Simulation summary

- YCuSi3 in P2/m, (110) surface, 8.4 Å film: DFT (r2SCAN) surface formation energy 1.01 J m⁻²